DFT results

Q: What does r2SCAN on HSE06 geometries give for a carbon dopant on a nitrogen site adjacent to an oxygen dopant on a nitrogen site in h-boron nitride [No. 194] (at the measured lattice, charge +1, spin 1/2, about Cs symmetry, nucleus: B with 2 N at 1.43 to 1.44 Å and 1 C at 1.51 Å, 1.51 Å from the atom with the most spin) (remark: in a test radical the isotropic part was over 25% off the all-electron value)?
A: The a_iso(¹¹B) is -21.0 MHz and the axial part b of the boron-11 hyperfine tensor (where A∥ = a + 2b) is -1.59 MHz.